According to r²SCAN, CoNi3 [P63/mmc] has an electron occupation of the 3d subshell per cobalt atom of 7.7, an E_F-referenced center of mass of the occupied Co 3d partial DOS of -3.18 eV, an electron occupation of the 3d subshell per nickel atom of 8.8 and an E_F-referenced center of mass of the occupied Ni 3d partial DOS of -2.48 eV. At the HSE06 level, K3CePu2Se6 [C2/m] shows a calculated band-gap energy of 2.01 eV. According to r²SCAN, PaO2F [P3m1] has a r²SCAN bandgap excluding SOC of 3.30 eV. According to r²SCAN, Zr2RhPd [Amm2] has a shortest Zr–Rh distance of 2.69 Å and a shortest Zr–Pd distance of 2.78 Å.